low-density amorphous InGaZnO4 (5.53 g/cm³), O vacancy (charge +1; the missing O was bonded to 3 In; nearest metals In at 1.9 Å, In at 2.0 Å, In at 2.6 Å, Ga at 2.9 Å and In at 3.1 Å)
functional: LAK on r2SCAN geometries
remark: not checked against measurements; a learned potential made the glass; this form is never the stable one in HSE06
standard deviation of the whole ESR pattern from In, Ga and H hyperfine splittings: 275.8 mT
standard deviation of the whole ESR pattern from In, Ga and H hyperfine splittings (without the nucleus that adds most): 142.3 mT
participation ratio of the spin (as a share of a cell of about 170 atoms): 0.053